Simulation summary

Within rev-vdW-DF2, the reaction Al(N(CH3)2)3* → Al(N(CH3)2)2* + N(CH3)2* on Al/Ni-terminated NiAl(110) precovered with 2.4 acac per nm² (1.64 nm² cell, acac: acetylacetonate) is found to have a stretched Al-N bond length in the TS geometry (bond breaking) of 3.14 Å, a transition-state imaginary-mode wavenumber with immobile slab atoms, sign dropped of 71 cm⁻¹, a total net Bader charge of the adsorbed species in the TS geometry of -0.45 e and a zero-point energy correction to the forward activation energy of -0.05 eV.